r²SCAN+U run on CrIr2V3O12 (space group Cmm2) (remark: the magnetic order is undecided) finished: largest atomic moment = 2.26 μB, magnetisation = 0.00 T, size of the spin polarisation at Fermi level = 0.00 %, lead of parallel spins over the best other order = -4 meV per magnetic atom